crystal; space group; system; functional; remark; result
TiNi14Si (001); C2/m, monoclinic; -; r2SCAN meta-GGA; on the TiNi8Si3 side of (001), with the saddle 0.45 eV below the gas; kinetic barrier to dissociative adsorption of NH3 gas with the r2SCAN meta-GGA 0.00 eV
Li2NiAl (331); F-43m, cubic; without spin polarization; r2SCAN meta-GGA; -; surface energy σ 1.0 J m⁻²